When the intermediate in the aqueous cleavage of the Zn-Se bond of Zn(OH)(H2O)2-SeH (a cluster model of ZnSe) by HF (3 further explicit waters, etchant at 1 mol/L, a path on which the metal first binds the new group; at this point: with the bond whole and a new group other than water on the metal) is calculated with ωB97M-V/SMD//B3LYP-D4, the Zn-Se WBO (bond to leaving group) is 0.42, the IAO net charge q(Zn) of the central atom is 1.46 e, the IAO charge on the leaving Se is -0.78 e and the WBI of the newly formed Zn–F bond is 0.13.